Simulation summary

compound	symmetry	system	functional	mean outward shift of the defect site's first shell of neighbours [Å]	largest shift of a host atom [Å]
PtPdGeSi	Pmn2₁	neutral Pd monovacancy, 32 atoms per supercell	PBEsol	-0.092	0.227
ordered Ga₀.₅Al₀.₅As	Cm	neutral As-on-Ga antisite (site 3 of 3), 36 atoms per supercell	r2SCAN	0.135	0.144
ordered Ga₀.₅Al₀.₅Sb	C2/m	neutral Ga-on-Sb antisite, 32 atoms per supercell	r2SCAN	-0.169	0.327
Mg4ZnO5	R-3m	neutral Mg vacancy (site 1 of 2), 40-atom cell	r2SCAN	0.131	0.167
pyrite-type OsSe₂	-	neutral Se monovacancy, 24 atoms per supercell	r2SCAN	0.004	0.290
ordered AlP₀.₇₅As₀.₂₅	Amm2	neutral Al monovacancy (next to 4 P), (001)-oriented, in-plane biaxial strain of -1.2%, supercell size 32 atoms	LDA	-0.126	0.165
vacancy-ordered double perovskite Rb₂PtCl₆	Fm-3m	neutral Pt monovacancy, 36 atoms per supercell	PBEsol	-0.077	0.779
Ta6CN2	P312	neutral N vacancy (site 2 of 2), 27-atom cell	PBEsol	0.011	0.033
ordered MoS₁.₅Se₀.₅	P3m1	neutral S monovacancy (site 2 of 3), 24 atoms per supercell	PBE+D3(BJ)	-0.023	0.038
Y₂O₂Se	P-3m1	neutral Y monovacancy, 30 atoms per supercell	PBE	0.279	0.311
TiTaAl₆	Cmmm	neutral Ta monovacancy, 32 atoms per supercell	r2SCAN	-0.014	0.124
ζ′-Au₅Sn	-	neutral Au-on-Sn antisite, 24 atoms per supercell	PBE	-0.031	0.045